Ir2CuAl (Fm-3m) by PBEsol => min. optical phonon freq. at Γ (imag. as negative) 135.3 cm⁻¹
Ga₂Al₂PAs₃ (Cm) by r2SCAN => min. optical phonon freq. at Γ (imag. as negative) 73.40 cm⁻¹, mean clamped-ion dielectric constant 9.281, directionally averaged long-wavelength refractive index 3.046
Sn₂Ge₅C (Cmm2), biaxial ε∥ = -0.8%, (100) plane by PBEsol => min. optical phonon freq. at Γ (imag. as negative) 57.55 cm⁻¹
NiAs-type SnCu (P6₃/mmc), biaxial ε∥ = +1.2%, (101̄0) plane by HSE06 => min. optical phonon freq. at Γ (imag. as negative) 97.13 cm⁻¹
cubic perovskite strontium ferrate(IV) (Pm3̄m), biaxial ε∥ = -3%, (110) plane by PBEsol => min. optical phonon freq. at Γ (imag. as negative) 155.3 cm⁻¹
Co-Fe-Al compound Co₂FeAl (P4/mmm) by PET-OMat-S (machine-learned potential) => min. optical phonon freq. at Γ (imag. as negative) 157.3 cm⁻¹
LaSb₂O₄I (P4/mmm) by SevenNet-0 (machine-learned potential) => min. optical phonon freq. at Γ (imag. as negative) 32.38 cm⁻¹
Ca-Ag-In compound Ca₂AgIn (P4/mmm) by PBEsol => min. optical phonon freq. at Γ (imag. as negative) 19.17 cm⁻¹